According to TASK, an N dangling bond (backed by two Si) with added F near the interface of Si3N4 on the polar faces of Al0.25Ga0.75N (Al0.25Ga0.75N(000-1)/a-Si3N4, N face, interface 2, distance 4.6 Å into a-Si3N4) (remark: one site in one model; a lower structure may be missing; the passivant doesn't stay bonded at the defect; the defect moves or rebonds away from this site; the same calculation in HSE06 missed its lab check) has a transition level above valence band of Al0.25Ga0.75N (-1/-2) of 2.51 eV.